Compound	System	Functional	Remark	⁶⁷Zn NQCC (C_Q) [MHz]	Asymmetry parameter of the nuclear quadrupole interaction
amorphous InGaZnO4	Zn atom (bonded to 4 O; 3.15 Å from the defect) at an O vacancy (charge +2; the missing O was bonded to 2 In, 1 Ga and 1 Zn; nearest metals Ga at 2.1 Å, In at 2.4 Å, Zn at 2.6 Å, In at 2.8 Å and Zn at 3.2 Å)	DFT-r2SCAN	such values missed their lab check; a learned potential made the glass; includes a lasting rearrangement of the glass	26.0	0.23